At the rVV10 level, SnMoS4 (Cm, No. 8) shows a computed band gap of 0.0 eV. According to evGW0@r2SCAN, SrSnZr2O6 (R3, No. 146) has a computed smallest direct gap of 4.584 eV. At the PBEsol level, CdSnAs2 (Ama2, No. 40) shows a density of states within about 0.4 eV of the Fermi level of 0.137 states/eV per atom and an energy relative to the I-42d order of 31.29 meV/atom. According to MACE-MPA-0 (machine-learned potential), UNi4Sn (F-43m) has a formation energy of -0.2 eV/atom. According to r2SCAN, HfZrTi2N4 (R3m) (at 9 GPa) has a change in volume of -3.011 %. At the r2SCAN level, ZrTaCSn (P3m1) (P3m1 order with 33% unlike pairs) shows a computed band gap of 0.0 eV. At the r2SCAN level, Ga3Al3N5P (Pmm2, No. 25) shows a density of states within about 0.4 eV of the Fermi level of 0.030 states/eV per atom. At the GAM level, KIrTe2 (P-3m1, No. 164) shows a bulk modulus of 41 GPa. According to PBEsol, UFe2P2 (P4/nmm, No. 129) (+0.5% biaxial strain in the (001) plane) has a lowest optical phonon at the zone centre (negative if imaginary) of 71.72 cm⁻¹. At the SevenNet-l3i5 (machine-learned potential) level, Ce2CuRuSi2 (P-4m2, No. 115) (+0.75% biaxial strain in the (001) plane) shows an energy relative to the unstrained cell of 0.950 meV/atom and a mean in-plane stress, positive in tension of 1.048 GPa. At the HSE06 level, MnFe3Ni12 (P4/mmm) shows a volume of 11 Å³/atom. At the PBEsol level, delafossite CuScO2 (R-3m) shows an electron effective mass of 0.66 m_e. According to LDA, Ag3SO4F (P-43m, No. 215) (-2.4% biaxial strain in the (001) plane) has a hole mass (harmonic mean over directions) of 1.281 m_e, an energy relative to the unstrained cell of 2.311 meV/atom and a mean in-plane stress, positive in tension of -1.309 GPa. At the r2SCAN level, Ga3PAsSb (P3m1, No. 156) (P3m1 order with 33% unlike pairs) shows a lattice constant a of 4.070 Å, a lattice constant c of 19.96 Å, a density of 5.067 g/cm³ and a mean distance to the nearest neighbour of 2.441 Å. According to PBEsol+DMFT, PtAgRu6 (P2/m) has a largest lasting moment of a d shell in the paramagnet of 0.149 μB, a largest instantaneous moment of a d shell of 1.599 μB and a mass enhancement of the quasiparticles of 1.196. According to r2SCAN, tetragonal SrCuO2 (at 4 GPa) has a volume of 13 Å³/atom. According to HSEsol, NbRu5Ge4 (P4/mmm) has a volume of 14 Å³/atom. According to AM05, Hf3Pd (Pm-3n, No. 223) has a density of states within about 0.2 eV of the Fermi level of 1.176 states/eV per atom. According to r2SCAN, La2WO6 (Pmn21) (-1.5% biaxial strain in the (001) plane) (remark: without LO-TO splitting) has a highest zone-center phonon of 895 cm-1. At the PBEsol level, Ta3B4 (Immm, No. 71) (-1.2% biaxial strain in the (001) plane) shows a density of states within about 0.2 eV of the Fermi level of 0.253 states/eV per atom, an energy relative to the unstrained cell of 6.656 meV/atom and a mean in-plane stress, positive in tension of -8.185 GPa. At the rVV10 level, C6H6BIO2 (P-1) shows an electron effective mass of 1.72 m_e. At the LDA level, PbSn2CdS4 (P2/m, No. 10) (remark: doubtful: it includes the strain energy of another functional's geometry) shows a formation energy of -0.5 eV/atom. According to PET-OMat-S (machine-learned potential), CrAs2 (Pa-3, No. 205) has a volume of 19 Å³/atom. According to HSEsol, CrAs2Se6 (R3, No. 146) (+0.8% biaxial strain in the (0001) plane) has a largest spin moment on one atom of 3.015 μB. According to HSE06+D3, AsS3F (Pc, No. 7) (on the lattice of PS3F) has a mean distance to the nearest neighbour of 1.905 Å and a mean distance from the As site to its first shell of neighbours of 1.742 Å. At the PET-MAD-S 1.6 (machine-learned potential) level, WO2Br2 (P4/mmm) shows a volume of 25 Å³/atom. According to PBEsol, Hf2CoPd9 (P4/mmm, No. 123) has a density of 12.75 g/cm³, a mean distance to the nearest neighbour of 2.739 Å, a lattice constant a of 3.911 Å, a lattice constant c of 11.70 Å and a mean distance from the Hf site to its 12 nearest neighbours of 2.777 Å. According to BEEF-vdW, CoCuIn (I4mm) has a density of states within about 0.2 eV of the Fermi level of 0.719 states/eV per atom, a mean Fermi velocity of 2.898 10⁵ m/s, a shear modulus (Hill average) of 41.74 GPa, a Young's modulus (Hill average) of 112.0 GPa, an elastic constant C11 of 146.4 GPa and an elastic constant C12 of 102.4 GPa. In experiments on unstrained ZnO (P63mc), the band gap is 3.2 eV (300 K). At the HSE06 level, rock-salt ZnO (Fm-3m) (-1% uniaxial strain along [111]) shows a computed band gap of 2.7 eV. According to PBEsol+DMFT, FeV2InN (P4/mmm, No. 123) has a largest lasting moment of a d shell in the paramagnet of 1.298 μB, a largest instantaneous moment of a d shell of 2.087 μB and a mass enhancement of the quasiparticles of 2.454. According to HSE03, CoPtCu2Al4 (P4mm, No. 99) has a magnetic moment of 0.1 μB/atom. According to LDA+U, MnSO4 (Cmcm) (+4.5% shear strain between [010] and [100]) has a magnetic moment of 0.8 μB/atom.